{"compound": "La₂Mg₄RuPt", "space_group": "Amm2, No. 38", "method": "r²SCAN", "field gradient Vzz (Ru) [×10²¹ V/m²]": 13.2, "field gradient's asymmetry (Ru)": 0.54, "quadrupole coupling size (Ru) [MHz]": 147, "highest NQR line (Ru) [MHz]": 41.8}